Computed values

crystal & space group & case & functional & remark & result \\
\hline
ordered Sn₀.₇₅Si₀.₂₅O₂ & R-3, rhombohedral & +3% uniaxial strain along [11-20], other dimensions held & DFT (r2SCAN) & - & direction-averaged hole mass m_h (harmonic mean) 2.121 mₑ; energy difference ΔE with respect to the unstrained lattice 11.45 meV per atom; uniaxial stress (tension positive) 12.29 GPa \\
cubic LaAlO₃ & Pm-3m, cubic & -1.5% uniaxial strain along [110] & DFT-PBE & doubtful & direction-averaged hole mass m_h (harmonic mean) 0.922 mₑ \\
NaCuSe & P4/nmm, tetragonal & -1% uniaxial strain along [110] & CHGNet 0.3.0 (machine-learned potential) & without LO-TO splitting & ω_max(Γ) 143 cm^-1 \\
NaLi₂Bi₃S₆ & C2/m, monoclinic & -1.5% biaxial strain in the (010) plane & DFT-PBE & - & maximum distance from S to its first-shell neighbors 2.878 angstrom; out-of-plane strain normal to (010) 0.893 % \\